DFT results

1. SnBa₄SiO₈ in Pm: r2SCAN (remark: doubtful) hole mass (harmonic mean over directions) 4.955 m_e
2. AlLi₂BS₄ in I-4: PBEsol hole mass (harmonic mean over directions) 0.576 m_e, shear modulus (Hill average) 26.55 GPa, Young's modulus (Hill average) 69.09 GPa, elastic constant C11 92.83 GPa, elastic constant C12 30.04 GPa